First-principles data

With DFT-PBEsol, we obtain for the monoclinic MgV₂Se₄(010) surface in C2/m (slab thickness = 5.1 Å) a magnetization M of 0.2 μB/atom.
Calculations on the (11-20) surface of AgCrTe2 in R-3m (5.9 Å film) with MGGAC yield a magnetization M of 0.8 μB/atom.
Calculations on a sheet of V2CdBr6 in C2/m (2 layers) with rVV10 (remark: not the ground state) yield a magnetization M of 0.7 μB/atom.
With DFT (r2SCAN), we obtain for cubic HfIrCoGa in F4̄3m a magnetization M of 0.3 μB/atom.
With hybrid DFT (HSE06), we obtain for the tetragonal Co₅Si(110) surface in P4/mmm (slab thickness = 5.4 Å) (remark: doubtful: the cells may be in different spin or electronic states, so their differences needn't come from the stated change) a magnetization M of 1.5 μB/atom.
With SCAN, we obtain for Co7Pt in Fm-3m a magnetization M of 1.7 μB/atom.
Calculations on the tetragonal LaCr₂P₂(101) surface in I4/mmm (slab thickness = 10.7 Å) with HSE03 yield a magnetization M of 1.2 μB/atom.
With DFT-PBEsol, we obtain for the orthorhombic LaCrS₃(010) surface in Pnma (slab thickness = 7.5 Å) a magnetization M of 0.6 μB/atom.
Calculations on a (101) film of Pt₄AgCu₅ (~8 Å thick ({501} of the parent tetragonal lattice), outermost Cu replaced by Ni) with DFT-PBEsol yield a magnetization M of 0.1 μB/atom.
Calculations on the orthorhombic Ru₅Ir₆Co(001) surface in Immm (slab thickness = 11.3 Å) with r2SCAN+rVV10 yield a magnetization M of 0.3 μB/atom.
Calculations on the tetragonal MnRh₅In₄(110) surface in P4/mmm (slab thickness = 8.9 Å) with DFT (r2SCAN) yield a magnetization M of 0.5 μB/atom.
Calculations on hexagonal TbPtP in P6̄m2 with PBEsol+SOC yield a magnetization M of 2.0 μB/atom.
With DFT (r2SCAN), we obtain for hexagonal MgFe₆Ge₆ in P6/mmm a magnetization M of 1.0 μB/atom.
Calculations on Co4NiCu in P3m1 with hybrid DFT (HSE06) (remark: doubtful: the run may have ended in a false, metastable or unconverged electronic or spin state) yield a magnetization M of 1.3 μB/atom.
Calculations on the orthorhombic BaYb₂NiO₅(100) surface in Immm (slab thickness = 3.7 Å) with DFT-PBEsol (remark: 4f moments left out) yield a magnetization M of 0.2 μB/atom.
Calculations on the trigonal MgSnCoF₆(112̄0) surface in P312 (slab thickness = 5.3 Å) with r2SCAN+rVV10 yield a magnetization M of 0.3 μB/atom.